DFT results

DFT-r2SCAN run on tetragonal Sr₂InTaO₆ (I4/m) (remark: doubtful) finished: hole mass (harmonic mean over directions) = 2.421 m_e
DFT-PBE run on orthorhombic hafnium germanate (Cmmm), (001) plane strained biaxially by +2%, remaining dimensions unchanged finished: hole mass (harmonic mean over directions) = 1.768 m_e
revPBE+D3(BJ) run on NaGaSTe (R3m) (remark: doubtful) finished: hole mass (harmonic mean over directions) = 0.564 m_e
DFT-PBEsol run on trigonal InY₃Al₂N₆ (P3m1) finished: hole mass (harmonic mean over directions) = 0.812 m_e
PBE+D3(BJ) run on monoclinic CuGaCl₂Br₂ (Cm) (remark: doubtful) finished: hole mass (harmonic mean over directions) = 2.638 m_e
DFT-PBEsol run on tetragonal ordered Hf₀.₇₅Zr₀.₂₅O₂ (I-42m) (remark: doubtful) finished: hole mass (harmonic mean over directions) = 1.201 m_e
r²SCAN+rVV10 run on Ga2S2Te (I41md) (remark: doubtful) finished: hole mass (harmonic mean over directions) = 0.547 m_e
PBE+D3 run on tetragonal barium diselenide (I4/mmm) finished: hole mass (harmonic mean over directions) = 0.749 m_e
DFT-PBEsol run on tetragonal Cs₃RbPt₂Cl₁₂ (P-4m2), shear strain of +6.75% between the [001] and [100] directions (remark: doubtful) finished: hole mass (harmonic mean over directions) = 3.554 m_e
MS2 run on Janus SnSSe (P3m1) finished: hole mass (harmonic mean over directions) = 0.710 m_e
DFT-PBE run on orthorhombic MgGe₂O₅ (Cmcm) (remark: doubtful) finished: hole mass (harmonic mean over directions) = 2.219 m_e
DFT-PBE run on monoclinic zinc metastannate (C2/m) (remark: doubtful) finished: hole mass (harmonic mean over directions) = 2.870 m_e
DFT-PBEsol run on 2H-YCuO₂, at a pressure of 12 GPa (remark: doubtful) finished: hole mass (harmonic mean over directions) = 6.218 m_e
DFT-PBE run on orthorhombic ordered Cd₀.₅Zn₀.₅S (Ima2), -3% (100) biaxial strain finished: hole mass (harmonic mean over directions) = 0.380 m_e, energy relative to the unstrained cell = 14.24 meV/atom, mean in-plane stress, positive in tension = -3.132 GPa
WC run on WSeTe, nanosheet, biaxially strained in plane by +2% finished: hole mass (harmonic mean over directions) = 0.495 m_e
DFT-PBEsol run on W₃S₄Se₂, nanosheet, biaxially strained in plane by -1.2% finished: hole mass (harmonic mean over directions) = 0.458 m_e, energy relative to the unstrained cell = 4.894 meV/atom, mean in-plane stress, positive in tension = -2.193 N/m